First-principles data

Formula & Symmetry & System & Method & Remark & Result \\
\hline
(110)-oriented IrRhNi2Al4 surface & P4/mmm & 10.4 Å film & hybrid DFT (HSE06) & doubtful: it includes the strain energy of another functional's geometry & surface energy 1.8 J/m^2 \\
NbMnPd14 & P4/mmm & silver-for-palladium substitution (site 1 of 5), 1 in 28 & DFT (r2SCAN) & doubtful: it includes the strain energy of another functional's geometry & substitution energy 0.0 eV \\
IrAgBi2O8 & P2/m & neutral Ir-on-Bi antisite, 24-atom cell & vdW-DF3-opt2 & - & density of states N(E) averaged over approximately EF ± 0.4 eV 0.531 states/eV per atom \\
(110)-oriented La2PdAl2 surface & C2/m & 8.4 Å film & HISS & - & calculated band gap Eg 0.0 eV \\